Calculated properties

Compound & Space group & Functional & Formation energy [eV/atom] \\
\hline
HfCoCa2O6 & P21/c, No. 14 & r2SCAN+U & -2.80 \\